Calculated properties

Calculations on LaAuIn (P-62m) with DFT-r2SCAN yield a modulus of elasticity in shear of 34 GPa and a Young's modulus of elasticity of 90 GPa.
With DFT-r2SCAN, we obtain for Al2RuCo (Fm-3m) a modulus of elasticity in shear of 128.7 GPa and a Young's modulus of elasticity of 320 GPa.
Calculations on BiAuCa2 (Amm2) with r2SCAN+rVV10 yield a modulus of elasticity in shear of 16 GPa and a Young's modulus of elasticity of 43 GPa.
Calculations on Tl2SeO4 (P-3m1) with r2SCAN+rVV10 yield a modulus of elasticity in shear of 8 GPa and a Young's modulus of elasticity of 23 GPa.